DFT results

Crystal & Space group & Case & Theory & Result \\
\hline
orthorhombic Ru2FeNb3Ti6 & Cmmm & under uniaxial strain of -4.5% in the [100] direction & LDA & density of electronic states g(E) within roughly 0.4 eV on either side of the Fermi level 0.878 states/eV per atom \\
monoclinic V6PdPtSi4 & Pm & under uniaxial strain of -3% in the [010] direction & HSE06 & density of electronic states g(E) within roughly 0.4 eV on either side of the Fermi level 0.431 states/eV per atom; ΔE vs. the undeformed cell 5.205 meV atom⁻¹; uniaxial stress (tension positive) -3.482 GPa \\
Ir6CdAl5 & Cmmm & - & HSE06 & density of electronic states g(E) within roughly 0.4 eV on either side of the Fermi level 0.100 states/eV per atom \\
trigonal Hf4S4Se3Te & P3m1 & - & r²SCAN+D3(BJ) & density of electronic states g(E) within roughly 0.4 eV on either side of the Fermi level 0.184 states/eV per atom \\
orthorhombic Al5Ru6Si & Cmmm & - & HSE06 & density of electronic states g(E) within roughly 0.4 eV on either side of the Fermi level 0.534 states/eV per atom \\
Zr6Co4Si3Ge3 & Amm2 & - & r²SCAN+rVV10 & density of electronic states g(E) within roughly 0.4 eV on either side of the Fermi level 0.740 states/eV per atom \\
tetragonal La5CaS8 & I-4 & - & TM & density of electronic states g(E) within roughly 0.4 eV on either side of the Fermi level 0.515 states/eV per atom \\
monoclinic Ir2As5O12 & C2/m & - & r2SCAN & density of electronic states g(E) within roughly 0.4 eV on either side of the Fermi level 0.310 states/eV per atom; degree of spin polarisation around EF -6.39 %; largest local magnetic moment (spin contribution) 0.429 Bohr magnetons \\
tetragonal AuPtTaMg & P4/mmm & - & PBEsol & density of electronic states g(E) within roughly 0.4 eV on either side of the Fermi level 0.589 states/eV per atom \\
rhombohedral LaB2C & R-3m & - & LDA & density of electronic states g(E) within roughly 0.4 eV on either side of the Fermi level 0.302 states/eV per atom; VRH shear modulus G 106.5 GPa; Young's modulus (Voigt–Reuss–Hill average) 259.9 GPa; single-crystal elastic constant C11 347.9 GPa; single-crystal elastic constant C12 70.37 GPa; single-crystal elastic constant C13 78.37 GPa \\
monoclinic Nb6Al2MgC3 & Cm & Cm chemical order, 67% hetero-pairs & MS-PBEl & density of electronic states g(E) within roughly 0.4 eV on either side of the Fermi level 0.373 states/eV per atom \\
monoclinic Pd8Pt2Mn & C2/m & FM & HSE06 & density of electronic states g(E) within roughly 0.4 eV on either side of the Fermi level 0.577 states/eV per atom; degree of spin polarisation around EF -52.25 %; largest local magnetic moment (spin contribution) 4.391 Bohr magnetons \\